With DFT-PBE, we obtain for delta′-dititanium nitride (I4_1/amd) a computed energy band gap of 0.00 eV.
Calculations on silicon(IV) selenide (SiSe2) (P4_12_12) with HSE06@PBE yield a computed energy band gap of 2.27 eV. In experiments on SiSe2 (phase not stated), the band gap is 2.4 eV.